PBEsol on HSE06 geometries gives the Vac<sub>As</sub>–H<sub>i</sub> center in zinc-blende AsGa (charge -1, spin 1/2, about C1 symmetry, nucleus: As with 4 Ga at 2.44 to 2.49 Å, 2.49 Å from the atom with the most spin) (remark: this charge is never the stable one) a quadrupole coupling eQVzz/h of ⁷⁵As of -22.1 MHz and a net spin on the atom (in its Voronoi cell) of 0.071 electrons.